Computed values

compound & space group & system & method & remark & formation energy per atom [eV per atom] & lab value \\
\hline
Bi3AsSb4Se6Te6 & Pm & - & r2SCAN+rVV10 & doubtful: it includes the strain energy of another functional's geometry & -0.23 & - \\
Ti2Cl3Br3 & Cm, No. 8 & - & PBE+D3(BJ) & - & -1.56 & - \\
BiSbSe2Te & R3m, No. 160 & - & PET-OMAD-S (machine-learned potential) & doubtful: it includes the strain energy of another functional's geometry & -0.24 & - \\
PbSnSTe & Pmmn, No. 59 & - & r2SCAN & - & -0.43 & - \\
zinc-blende ZnS & F-43m & - & PBEsol+D3(BJ) & doubtful: it includes the strain energy of another functional's geometry & -0.88 & formation enthalpy -203 kJ/mol (zinc blende, 298 K) \\
Pb4Si4C5Ge3 & Pm & - & LDA & doubtful: it includes the strain energy of another functional's geometry & 0.74 & - \\
FeNiB2 & Pmc21, No. 26 & - & PBE & - & -0.33 & - \\
CdZnSnO4 & Pmc21, No. 26 & - & rSCAN & doubtful: it includes the strain energy of another functional's geometry & -1.56 & - \\
Ga2TeS2 & P1, No. 1 & - & LDA & doubtful: it includes the strain energy of another functional's geometry & -0.53 & - \\
TiWAlC & P-3m1, No. 164 & - & LDA & - & -0.44 & - \\
Cu2InGaO4 & P-3m1, No. 164 & - & PBE & - & -1.16 & - \\
GaAl2PAs2 & P3m1, No. 156 & - & PET-OMat-S (machine-learned potential) & - & -0.47 & - \\
Cu2Ag2SO & Cmm2, No. 35 & - & BLYP & - & -0.27 & - \\
CdMg2O3 & Cm, No. 8 & - & PBE & - & -2.09 & - \\
SnSi2 & Imma, No. 74 & - & vdW-DF & doubtful: it includes the strain energy of another functional's geometry & 0.20 & - \\
HfZr2TiN4 & Cmmm, No. 65 & - & WC & - & -1.88 & - \\
Cs8Mg4SbAs3I4 & P1, No. 1 & - & LDA & - & -0.94 & - \\
In3Al5As8 & Amm2, No. 38 & - & r2SCAN & doubtful: it includes the strain energy of another functional's geometry & -0.52 & - \\
Al3InAs4 & P-43m, No. 215 & - & MACE-MPA-0 (machine-learned potential) & - & -0.41 & - \\
Mg2SiGeN4 & Pc & - & LDA & doubtful: it includes the strain energy of another functional's geometry & -1.16 & - \\
ZnCdAl4O8 & F-43m, No. 216 & - & PBEsol & - & -2.59 & - \\
hexagonal antiperovskite BiBa3N & - & - & SevenNet-0 (machine-learned potential) & - & -0.85 & - \\
In4GaP4As & Cm, No. 8 & - & PET-OMat-S+D3(BJ) (machine-learned potential) & - & -0.21 & - \\
Sc2SiGeO7 & Cm, No. 8 & - & SevenNet-l3i5 (machine-learned potential) & - & -2.85 & - \\
AlIn2GaP4 & P-42m, No. 111 & - & PET-OMat-S+D3(BJ) (machine-learned potential) & - & -0.32 & - \\
NbMo2 & P-3m1, No. 164 & - & PBEsol & - & 0.30 & - \\
KLiTaNbO6 & R3 & - & revPBE & doubtful: it includes the strain energy of another functional's geometry & -2.41 & - \\
In6TeS5 & - & 2D form & PBEsol & - & -0.49 & - \\
HfRuTiN3 & Imm2 & - & MACE-MPA-0 (machine-learned potential) & doubtful: it relaxed to a cell whose proportions differ from the given one's by over 8% & -1.08 & - \\
AlInGa2O6 & R3 & - & PBE & doubtful: it includes the strain energy of another functional's geometry & -1.99 & - \\
Mg2GeO2Se2 & Cm, No. 8 & - & PBE & doubtful: it includes the strain energy of another functional's geometry & -1.41 & - \\
tetragonal strontium hafnate & - & - & MACE-MPA-0+D3(BJ) (machine-learned potential) & - & -3.65 & SrHfO3 (Pnma): formation enthalpy -426.26 kcal/mol (298 K) \\